First-principles data

Formula	Space group	System	Functional	Remark	Result
o-HfO2	Pca21	defect pair of Zr on the Hf site and an O vacancy defect (Zr_Hf–Vac_O), charge -1, spin 1/2, on the O site with 4 Hf at a mean 2.18 Å, about C1 symmetry, nucleus: O with 2 Hf at 2.01 to 2.08 Å and 1 Zr at 2.21 Å, 2.21 Å from the atom with the most spin	DD-PBE0 on HSE06 geometries	the electron may be partly the host's own	¹⁷O A_iso -8.42 MHz; ¹⁷O anisotropic hfi parameter (A∥ − a)/2 -3.86 MHz; ¹⁷O quadrupole coupling constant 1.85 MHz; ∫(ρ↑ − ρ↓) dV over the atom's Voronoi cell 0.053 electrons
alpha-Al2O3	R-3c	Mn on the Al site (Mn_Al), charge 0, spin 2, about C1 symmetry, nucleus: O with 3 Al at 1.87 to 2.00 Å and 1 Mn at 1.88 Å, 1.88 Å from the atom with the most spin	PBEsol on HSE06 geometries	-	¹⁷O A_iso 1.19 MHz; ¹⁷O anisotropic hfi parameter (A∥ − a)/2 2.20 MHz; ∫(ρ↑ − ρ↓) dV over the atom's Voronoi cell 0.038 electrons